* MoSi2 (P6222), temperature: 1600: PET-MAD difference between the highest and lowest coefficients of linear thermal expansion along the lattice axes over 300–1600 K, from molecular dynamics with a universal machine-learning interatomic potential 4.2 ×10⁻⁶ K⁻¹
* Ni5Al6O14 (C2/m), temperature: 1600: PET-OMat difference between the highest and lowest coefficients of linear thermal expansion along the lattice axes over 300–1600 K, from molecular dynamics with a universal machine-learning interatomic potential 2.9 ×10⁻⁶ K⁻¹
* Bi4Ta6Nb12O13 (P4/mmm), temperature: 1600: PET-OMat difference between the highest and lowest coefficients of linear thermal expansion along the lattice axes over 300–1600 K, from molecular dynamics with a universal machine-learning interatomic potential 4.1 ×10⁻⁶ K⁻¹